First-principles data

According to r2SCAN meta-GGA, HfRhPdPt in Pmmm has a reflectance at 450 nm of 60 %, a reflectance at 550 nm of 53 %, a reflectance at 633 nm of 52 % and a reflectance at 650 nm of 51 %.
At the r²SCAN+SOC level, MoMnIrSi in F-43m shows a Mo orbital magnetic moment (spin quantization axis along a) of 0.031 μB, a Mn orbital magnetic moment (spin quantization axis along a) of 0.047 μB and an Ir orbital magnetic moment (spin quantization axis along a) of -0.020 μB.
According to r2SCAN meta-GGA, Mn2Ni in Pnma has a C44 of 67.6 GPa, a C55 of 28.9 GPa and a C66 of 79.8 GPa.
According to r2SCAN meta-GGA, Nb2Fe3Zn in P6_3/mmc has a magnetic moment of 0.00 μB/atom.
According to HSE06 hybrid DFT, Rb3LiPu2Se6 in C2/m has a computed smallest direct gap of 1.30 eV.
At the r2SCAN meta-GGA level, Cr2TiS4 in C2/m shows a plasma frequency of 0.86 eV, an RMS Fermi velocity of 1.75 ×10⁵ m/s, a product of resistivity and mean free path of 128 ×10⁻¹⁶ Ω m², an ωp,min of 0.57 eV, a Drude plasma energy (maximum over directions) of 1.18 eV and a ρλ product along the best axis of 71.1 ×10⁻¹⁶ Ω m².
According to r2SCAN meta-GGA, Na2LiPdF6 in P2_1/c has a computed band-gap energy of 1.04 eV.
At the r²SCAN+rVV10 level, Ca2SnBi4 in I4/mmm shows a volume per atom of 31.7 Å^3/atom.
At the r2SCAN meta-GGA level, orthorhombic Mo2NiB2 shows an unscreened Drude plasma energy of 3.40 eV, an unscreened plasma energy (minimum over polarisation directions) of 3.29 eV, an αs (opaque sample) of 42 %, a daylight transmittance of a 10 nm film of 17 %, a width of the hyperbolic frequency range of 0.00 eV and an average imaginary part of the interband relative permittivity (800–2500 nm) of 44.
According to r²SCAN+rVV10, TlSrTeBr in R3m has an electron effective mass in the ab plane of 0.26 m_0 and an electron effective mass along the c axis of 0.48 m_0.
At the r²SCAN+rVV10 level, SiTe3 in Pnma shows a Si 3p orbital occupancy per atom of 2.5, a Te 5s orbital occupancy per atom of 1.8, an occupied Te 5s band centre relative to EF of -11.26 eV, a Te 5p orbital occupancy per atom of 4.1 and an occupied Te 5p band centre relative to EF of -2.85 eV.
According to r²SCAN+rVV10, Tl2MnUSe4 in P2/m has a magnetic moment of 0.00 μB/atom.